CaCoF6 (space group R-3, rhombohedral)
functional: r2SCAN+U
V/N: 13.1 A^3/atom

Nb5W4 (space group I4/mmm, tetragonal)
functional: r²SCAN
V/N: 16.9 A^3/atom